Calculated properties

Within hybrid DFT (HSE06), Mg3HgSe2Te2 in Amm2 is found to have an enthalpy of formation of -0.97 eV atom⁻¹. cesium tetrabromogallate (CsGaBr₄) in Pnma, no. 62 was studied in PBEsol+SOC, where its enthalpy of formation equals -1.38 eV atom⁻¹.